First-principles data

crystal & case & theory & remark & result \\
\hline
(110) surface of germanium with every outermost atom terminated by a single hydrogen atom & etch step (*Ge)(*GeH)2GeF + F2(g) → (*Ge)(*GeH)GeF2 + *GeHF (F2 breaking the Ge-Ge chain bond), 1.36 nm² surface cell & rev-vdW-DF2//r2SCAN+rVV10 & not checked against measurements; the molecule's second half may instead land elsewhere or escape & product energy relative to the separated reactants -5.38 eV \\
elementary step AlH₂F* → AlHF* + H* on D0₂₃-type ZrAl₃(110) with Al termination & - & rev-vdW-DF2 & this method puts whole depositions too far uphill & reaction energy for separately adsorbed reactants and products 0.12 eV \\
reaction CH₂CH₂CO* + O* → CHCH₂CO* + OH* on the Ir(100) surface & - & optB88-vdW//rev-vdW-DF2 & not checked against measurements & reaction energy for separately adsorbed reactants and products -0.21 eV \\
α-cristobalite SiO2(101) with 4.9 single silanols per nm² & reaction O-Sb(NMe2)2* + O → O-Sb(NMe2)(NMeCH2)* + OH (hydrogen abstraction by a radical; following O-H* + Sb(NMe2)3 → O-Sb(NMe2)2* + HNMe2; the grafted Sb is bonded to one O of the surface), 1.63 nm² cell & HSE06-D3(BJ)//r2SCAN+rVV10 & not checked against measurements & E_rxn (separated products vs. separated reactants) -0.56 eV \\
surface step RuF₅* + AlH₃* → AlH₃F* + RuF₄* on the Al/Ru-terminated (110) face of RuAl & - & r2SCAN+rVV10//rev-vdW-DF2 & this method puts whole depositions too far uphill; the energy of spin polarization is rev-vdW-DF2's; the slab's lower magnetic state isn't used & reaction energy for separately adsorbed reactants and products -1.49 eV \\
decomposition of adsorbed cyclo[C(CHCO)CHCHCHCH] to adsorbed cyclo[C(CH)CHCHCHCH] and adsorbed CO on Rh(100) & - & rev-vdW-DF2 & not checked against measurements & reaction energy for separately adsorbed reactants and products -0.50 eV \\